hexagonal Mg2ZnAl [No. 194] by LDA → D(E) averaged from about 0.2 eV below to about 0.2 eV above E_F 0.320 states/eV per atom
tetragonal Nb2Co2In [No. 127] by optB88-vdW → D(E) averaged from about 0.2 eV below to about 0.2 eV above E_F 0.737 states/eV per atom
tetragonal Co2Ti3Al3 [No. 123] by HSE06 → D(E) averaged from about 0.2 eV below to about 0.2 eV above E_F 0.334 states/eV per atom
tetragonal Hf4NbN4 [No. 87], at a pressure of 10 GPa by LDA → D(E) averaged from about 0.2 eV below to about 0.2 eV above E_F 0.327 states/eV per atom
tetragonal TaMoCo4Al2 [No. 123] by MGGAC → D(E) averaged from about 0.2 eV below to about 0.2 eV above E_F 0.288 states/eV per atom, spin polarisation near the Fermi level 94.84 %, max. atomic spin moment m_s 1.304 μB
GaSbSeTe2 [C2] by PBEsol → D(E) averaged from about 0.2 eV below to about 0.2 eV above E_F 0.233 states/eV per atom
tetragonal MnPt7 [No. 139] by OFR2 → D(E) averaged from about 0.2 eV below to about 0.2 eV above E_F 1.090 states/eV per atom, spin polarisation near the Fermi level 19.84 %, max. atomic spin moment m_s 3.822 μB
orthorhombic LaPdInGa2 [No. 44], +4.5% isotropic strain within the (100) plane by PBEsol → D(E) averaged from about 0.2 eV below to about 0.2 eV above E_F 0.591 states/eV per atom, total energy per atom referenced to zero strain 33.15 meV per atom, mean in-plane stress σ_∥ (positive = tensile) 4.945 GPa
Ru5Ge2Si3 [P2/m] by PBEsol → D(E) averaged from about 0.2 eV below to about 0.2 eV above E_F 0.169 states/eV per atom
tetragonal BaRuPF [No. 129], ε_[100] = -1%, uniaxial by LDA → D(E) averaged from about 0.2 eV below to about 0.2 eV above E_F 0.290 states/eV per atom
rhombohedral Co2NiIn2 [No. 160] by HSE12 → D(E) averaged from about 0.2 eV below to about 0.2 eV above E_F 0.191 states/eV per atom, spin polarisation near the Fermi level -12.35 %, max. atomic spin moment m_s 1.992 μB
tetragonal MnCo4In5 [No. 123] by PBEsol → D(E) averaged from about 0.2 eV below to about 0.2 eV above E_F 0.626 states/eV per atom, spin polarisation near the Fermi level -2.54 %, max. atomic spin moment m_s 3.047 μB, MCA energy (positive for easy-axis anisotropy) 0.061 meV per atom, magnetocrystalline anisotropy energy density (positive for an easy axis) 0.658 MJ/m³, orbital magnetic moment of the most magnetic element 0.027 μB
Bi3Se4 [R-3m], +2% uniaxial strain along [0001] by TM → D(E) averaged from about 0.2 eV below to about 0.2 eV above E_F 0.372 states/eV per atom
SnWMoS6 [P3m1] by SOGGA → D(E) averaged from about 0.2 eV below to about 0.2 eV above E_F 0.272 states/eV per atom
CaCo2Ga2 [I4/mmm] by LDA → D(E) averaged from about 0.2 eV below to about 0.2 eV above E_F 0.438 states/eV per atom
rhombohedral Zr2IrRu3 [No. 166], -0.75% isotropic strain within the (0001) plane by optB88-vdW (remark: doubtful: the average over energy may be far from the value at the Fermi level itself, and can even change the other way) → D(E) averaged from about 0.2 eV below to about 0.2 eV above E_F 1.106 states/eV per atom
tetragonal YCuNiGe2 [No. 119] by r2SCAN → D(E) averaged from about 0.2 eV below to about 0.2 eV above E_F 0.369 states/eV per atom
rhombohedral Rh2RuAl4 [No. 160], +2% biaxial strain parallel to (0001), zero out-of-plane strain by r²SCAN+rVV10 (remark: doubtful: the average over energy may be far from the value at the Fermi level itself, and can even change the other way) → D(E) averaged from about 0.2 eV below to about 0.2 eV above E_F 0.663 states/eV per atom
orthorhombic LaAuSbBi [No. 25] by MS2 (remark: doubtful) → D(E) averaged from about 0.2 eV below to about 0.2 eV above E_F 0.323 states/eV per atom
A15 Ti3Ir [Pm-3n], +2.25% uniaxial strain along [110], other dimensions held by r2SCAN (remark: doubtful: the cells may differ in a second way, such as a distortion that only some of them made, so their differences needn't come from the stated change) → D(E) averaged from about 0.2 eV below to about 0.2 eV above E_F 1.228 states/eV per atom
2H-tantalum disulphide by OFR2 → D(E) averaged from about 0.2 eV below to about 0.2 eV above E_F 0.791 states/eV per atom
tetragonal HfAgSi2 [No. 129] by MS0 → D(E) averaged from about 0.2 eV below to about 0.2 eV above E_F 0.389 states/eV per atom
hexagonal V3Ir3Ge2Si [No. 189], at the lattice parameters of Nb3Ir3Ge2Si by r²SCAN-L → D(E) averaged from about 0.2 eV below to about 0.2 eV above E_F 0.522 states/eV per atom, spin polarisation near the Fermi level 23.31 %, max. atomic spin moment m_s 1.735 μB
CaPb3 [Pm-3m], -3% biaxial strain in the (001) plane, other dimensions held by PBEsol (remark: doubtful) → D(E) averaged from about 0.2 eV below to about 0.2 eV above E_F 0.437 states/eV per atom, average v_F 5.120 10⁵ m/s
MoReSe2Te2 [P-6m2] by LDA → D(E) averaged from about 0.2 eV below to about 0.2 eV above E_F 0.503 states/eV per atom
Heusler MnCo2Si [No. 225] by PBEsol+SOC → D(E) averaged from about 0.2 eV below to about 0.2 eV above E_F 0.299 states/eV per atom, max. atomic spin moment m_s 2.933 μB, magnitude of the largest atomic orbital magnetic moment 0.027 μB; vs measured: ordered moment = 3.57 μB (Heusler, for Mn)
tetragonal TiTa2Mo5 [No. 139], +1.6% uniaxial deformation along [110], cell otherwise fixed by PBEsol → D(E) averaged from about 0.2 eV below to about 0.2 eV above E_F 0.766 states/eV per atom, total energy per atom referenced to zero strain 3.690 meV per atom, stress along the uniaxial loading direction (positive for tension) 5.251 GPa
cubic V7Co [No. 229] by HSE06 → D(E) averaged from about 0.2 eV below to about 0.2 eV above E_F 0.880 states/eV per atom
hexagonal La2AuHgSi2 [No. 187] by HSE06 → D(E) averaged from about 0.2 eV below to about 0.2 eV above E_F 0.506 states/eV per atom
tetragonal La2Ni3MnSi4 [No. 115], at the lattice parameters of La2Ni3MnGe4 by HSE06 → D(E) averaged from about 0.2 eV below to about 0.2 eV above E_F 0.397 states/eV per atom, max. atomic spin moment m_s 4.214 μB
orthorhombic Nb3Cr [No. 71] by r²SCAN-L → D(E) averaged from about 0.2 eV below to about 0.2 eV above E_F 1.105 states/eV per atom, average v_F 3.913 10⁵ m/s, relative energy E_rel (reference: C2/m structure) 0.53 meV per atom
TaRu [P4/mmm], +0.5% biaxial strain in the (100) plane by WC → D(E) averaged from about 0.2 eV below to about 0.2 eV above E_F 1.014 states/eV per atom, average v_F 4.805 10⁵ m/s